Simulation summary

Task: estimate the r2SCAN+rVV10 result for free-standing 2H-MoTe2 monolayer with As at the Te site.
Answer: favoured charge state q for E_F in the middle of the gap -1 e

Q: What does dielectric-dependent range-separated hybrid r2SCAN give for As_S in free-standing monolayer 1T-HfS2 (remark: a further charge may be stable)?
A: The favoured charge state q for E_F in the middle of the gap is -1 e, the largest stable q (signed) is 2 e and the minimum stable charge state is -1 e.

Q: What does r2SCAN+rVV10 give for the inner-site Si_N defect in an isolated WSi2N4 monolayer?
A: The favoured charge state q for E_F in the middle of the gap is -1 e.

Q: What does DFT-HSE06 give for Ge adsorbed on free-standing single-layer 2H-WSe2?
A: The favoured charge state q for E_F in the middle of the gap is 0.00 e, the largest stable q (signed) is 1 e and the minimum stable charge state is 0.00 e.